DFT results

| formula | space group | system | method | remark | result |
|---|---|---|---|---|---|
| free pair of neutral lithium and gold atoms | - | putative electronic ground state | scalar-relativistic r2SCAN | - | E(HOMO) at a distance of 1.5 Å -5.47 eV; E(HOMO) at a distance of 1.6 Å -5.51 eV; E(HOMO) at a distance of 1.8 Å -5.40 eV |
| initially bare amorphous Al2O3, after replacing 9.9 O per nm² by 2 F each | - | 1.11 nm² cell | r2SCAN+rVV10 | a rebuilt layer, which a real surface needn't reach; from a provisional projection; one patch of a glass that a learned potential made; the slab may be too thin | ⟨ICOHP⟩ of intact Al–O back bonds, before modification, surface Al sites taking up 2 added F -5.63 eV; mean ICOHP of the intact Al–O back bonds after modification, for surface Al bonded to 2 added F -5.61 eV |
| Ta(CH3)3Cl2 on the Al-terminated (110) surface of Al3Ta | - | - | detailed balance with unit sticking on rev-vdW-DF2 | this method missed its lab check on binding energies; an adsorbed state has a lower form, perhaps behind a barrier | log10 of the desorption rate constant in s⁻¹ at 200 °C 11.2; log10 of the desorption rate constant in s⁻¹ at 300 °C 12.1; log10 of the desorption rate constant in s⁻¹ at 400 °C 12.7 |
| (2,4-dimethylpentadienyl)(ethylcyclopentadienyl)ruthenium adsorbed on Mo(110), with half a layer of O in threefold hollows (2×1) | - | coverage 0.89 per nm², intact | rev-vdW-DF2 | not checked against measurements | E_ads (negative for stable adsorption) -1.08 eV |
| baddeleyite-type HfO2 | - | (Sr_Hf–N_O) defect complex, charge +3, at a 3-fold site of O, C1 symmetry, atom: the defect's N, with 2 O, 2 Hf and 1 Sr as neighbours | r²SCAN | - | single-atom spring constant k_max along the stiffest direction with all other atoms clamped 58.1 eV/Å²; second-largest eigenvalue of the single-atom Hessian (all other atoms frozen) 44.6 eV/Å²; on-site IFC (softest axis, other atoms fixed) 9.57 eV/Å² |
| gaseous MoCp(NO)⁺ | - | doublet, cation of: (cyclopentadienyl)(nitrosyl)molybdenum | ωB97X-D3(BJ) | - | zero point energy (ZPE) 2.545 eV |
| Ta | Im-3m | migration of a substitutional Hf impurity atom into a neighboring V_Ta, migration path of 2.86 Å, initial-to-final site vector (0.5, 0.5, 0.5) in crystal coordinates | r2SCAN + a wind-force scattering model | this method missed its lab check; its sign is often wrong in transition metals | electron-wind coefficient K = Z*_wind ρ for current along the jump (negative for a push along the electron flow) 66 micro-ohm cm |
| hexagonal La2O3 | P-3m1 | vacancy of La, charge -2, spin 1/2, about Cs symmetry, nucleus: La with 7 O at 2.29 to 2.93 Å, 4.86 Å from the atom with the most spin | r2SCAN on HSE06 geometries | this charge is never the stable one; the state is in doubt | net spin within the atom's Voronoi cell 0.012 electrons |